Task: estimate the DFT-HSE06 result for N substituting for S (next to 1 Ga and 3 Rh) in Rh5GaS8 (F222) (1 in 16).
Answer: electronic DOS in a window of about ±0.4 eV centered on the Fermi energy 0.272 states/eV per atom

Q: What does optPBE-vdW give for Ag substituting for Pd (14-fold site) in Pd3Si (I-4) (8.33% Ag)?
A: The electronic DOS in a window of about ±0.4 eV centered on the Fermi energy is 0.409 states/eV per atom.

Q: What does DFT-r2SCAN give for an orthorhombic Al3Cu2CoZrHf2(1 1 0) slab (Amm2, no. 38) (3.7 Å slab)?
A: The ionization potential is 4.0 eV.

Task: estimate the HSE12 result for a tetragonal Al3ZnNi4(1 1 0) slab (P4/mmm, no. 123) (6.1 Å slab).
Answer: calculated bandgap 0.0 eV

Task: estimate the SCAN+rVV10 result for neutral Zn_Pt (site 3 of 4) in tetragonal Sn2ZnPt9 (P4/mmm, no. 123) (supercell size: 24 atoms).
Answer: electronic DOS in a window of about ±0.4 eV centered on the Fermi energy 0.386 states/eV per atom

Q: What does TASK give for tetragonal AlAuTa2 (P4mm, no. 99)?
A: The electronic DOS in a window of about ±0.2 eV centered on the Fermi energy is 0.448 states/eV per atom and the ⟨vF⟩ is 4.412 10⁵ m/s.

Q: What does DFT (LDA) give for a 2D sheet of monoclinic CuSe2Cl (P21/c, no. 14) (layer number N = 1)?
A: The harmonic average of the effective mass of holes over crystal directions is 0.875 m₀.

Q: What does r²SCAN+D3(BJ)-ATM give for a tetragonal ZnCdMg2O4(1 0 0) slab (I-42m, no. 121) (7.1 Å slab)?
A: The calculated minimum direct energy gap is 0.234 eV.

Q: What does DFT-r2SCAN give for an orthorhombic PdCs2S2(0 1 0) slab (Cmc21, no. 36) (12.5 Å slab)?
A: The ionization potential is 2.7 eV.

Task: estimate the r²SCAN+SOC result for the (10-10) surface of ThPtIn (P-62m) (13.0 Å film).
Answer: work function φ 3.2 eV

Q: What does DFT (LDA) give for the (100) surface of MoP2 (Cmc21) (4.7 Å film) (remark: doubtful: it includes the strain energy of another functional's geometry)?
A: The γ_surf is 2.7 J m-2.

Task: estimate the DFT-HSE06 result for Mo_W in double perovskite WMnCa2O6 (on 1 of 4 sublattice sites) (remark: not the ground state).
Answer: calculated largest energy gap near the Fermi level 2.190 eV, calculated gap between the highest occupied and lowest unoccupied levels 2.190 eV, total spin moment ms of the cell 20 μ_B and maximum atom-resolved spin moment 4.393 μ_B